With r2SCAN+D3(BJ), we obtain for a sheet of Hf2ZrTiSe8 [C2/m] (2 layers) an electron affinity (EA) of 5.3 eV. Calculations on neutral V_S (site 6 of 9) in a sheet of W2Mo3S9Se (30-atom cell) with DFT-PBEsol (remark: doubtful) yield a VBM depth below vacuum of 5.7 eV. With r2SCAN+rVV10, we obtain for neutral V_Zn (site 1 of 5) in Ca2NiZn7 [P-4m2] (30-atom cell, from the pure elements) (remark: doubtful) an energy of formation of 0.5 eV. Calculations on the Pt8PdCu2(001) surface [C2/m] (11.8 Å film) with vdW-DF-cx (remark: doubtful: it includes the strain energy of another functional's geometry) yield an E_surf of 2.5 J/m2. With hybrid DFT (HSE06), we obtain for neutral Sb_i in In3GaSb4 [P-4m2] (32-atom cell) a calculated electronic gap between occupied and empty levels of 0.000 eV. Calculations on neutral V_N (site 4 of 5) in Ga4Al2N5P [Cm] (36-atom cell) with DFT (r2SCAN) yield a calculated maximum bandgap in the neighbourhood of the Fermi energy of 0.432 eV and a calculated electronic gap between occupied and empty levels of 0.000 eV. With PET-OMat-S (machine-learned potential), we obtain for Ba3Mg5ZnSb6 [P31m] a Hill shear modulus of 22.11 GPa, a Young's modulus E in the Hill approximation of 55.22 GPa, a largest normal-mode wavenumber at the simulation cell's Brillouin-zone center of 236.5 cm-1, a mixing enthalpy with respect to P-3m1 BaZn2Sb2 and P-3m1 BaMg2Sb2 of 3.306 meV/atom, a ν_VRH of 0.249 and a polycrystalline longitudinal sound velocity of 3.829 km s⁻¹. Calculations on Ba2VS4 [I4/mmm] with MACE-MPA-0 (machine-learned potential) (remark: without LO-TO splitting) yield a top zone-centre optical mode of 253 cm-1.